According to vdW-DF-cx, LaBr2I in R-3m has a formation energy of -2.04 eV atom⁻¹.
According to PBEsol, Be₂Cd₂HgSe₅ in No. 160 (remark: doubtful: the gap is so narrow that the bands may be inverted) has a harmonic mean of the directional hole effective masses of 0.132 m_e.
According to r²SCAN, TiTa₄ in No. 166 has a mean atomic volume of 17.8 Å³ per atom.
At the PET-MAD-S 1.6 (machine-learned potential) level, PtRhB₂ in No. 119 (remark: without LO-TO splitting) shows a highest phonon wavenumber at q = 0 (without LO–TO splitting) of 831 cm⁻¹.
At the r²SCAN level, Ta₆Ag₃Au in No. 38 shows a mean atomic volume of 17.5 Å³ per atom.
According to HSE06, TbCo₂B₂ in No. 139 (remark: not the ground state) has a net magnetic moment μ of 1.19 μB per atom.
At the PBEsol level, Rb3TaS2Se2 in Fmm2 shows a harmonic mean of the directional hole effective masses of 1.289 m_e, a Voigt–Reuss–Hill shear modulus of 6.53 GPa, a VRH Young's modulus of 17.29 GPa, a νH of 0.323 and a longitudinal acoustic velocity (polycrystalline average) of 2.475 km/s.
According to LDA, NbVS3Te in P3m1 has a mean atomic volume of 18.9 Å³ per atom.
According to PBEsol, LiLuPdSn in F-43m (remark: doubtful) has a relative permittivity εr (electronic contribution, averaged over directions) of 21.30 and a mean long-wavelength refractive index of 4.615.
At the r²SCAN level, Ca₂ZnCdSi₂ in No. 12 shows a Zn–neighbour distance averaged over the 3 closest atoms of 2.441 Å and a Cd–neighbour distance averaged over the 3 closest atoms of 2.571 Å.
At the r²SCAN level, Ba₂MgSe₂Cl₂ in No. 139 shows a harmonic mean of the directional hole effective masses of 0.700 m_e.
According to PET-OMAD-S (machine-learned potential), Ga2PN in P4/mmm (remark: without LO-TO splitting) has a highest phonon wavenumber at q = 0 (without LO–TO splitting) of 403 cm⁻¹.
According to vdW-DF, alpha-magnesium sesquicarbide (under biaxial strain of -3.6% in the (001) plane) has a calculated band gap of 2.05 eV.
According to r²SCAN, MoCo in Pmma has a lowest ω_opt(Γ) (< 0 if imaginary) of 88.25 cm⁻¹.
According to PET-MAD-S 1.6 (machine-learned potential), LaAuSb in P3m1 has a Voigt–Reuss–Hill shear modulus of 25.81 GPa, a VRH Young's modulus of 67.58 GPa, an elastic stiffness coefficient c11 of 116.1 GPa, an elastic stiffness coefficient c12 of 53.38 GPa, an elastic stiffness coefficient c13 of 41.11 GPa and an elastic stiffness coefficient c33 of 61.86 GPa.
According to PBEsol, Hf₂TiNbN in No. 123 has a lowest ω_opt(Γ) (< 0 if imaginary) of 123.9 cm⁻¹.